[RPBE on rescaled r²SCAN geometries] TaP (I41md), free-standing 1.83 nm thick (100) film, 11 atomic layers, 300 K, current along [010] (remark: not checked against measurements; functionals differ widely on its moments): ballistic conductance per width = 3.78 G₀/nm, ballistic conductance per cross-sectional area = 0.159 ×10¹⁵ S/m², ratio to the bulk's ballistic conductance per area = 3.15, ratio to the bulk's conductivity (at the same constant relaxation time) = 1.83, share of the ballistic conductance in the majority spin channel = 47 %
[PBEsol on rescaled r²SCAN geometries] Al3Pd2 (P-3m1), unsupported (10-10) film with a thickness of 1.17 nm, made, 10 atomic layers, Al-terminated on both sides, T = 300 K, transport along [0001] (remark: not checked against measurements): ballistic conductance per width = 5.21 G₀/nm, ballistic conductance per cross-sectional area = 0.346 ×10¹⁵ S/m², ratio to the bulk's ballistic conductance per area = 0.752, ratio to the bulk's conductivity (at the same constant relaxation time) = 0.600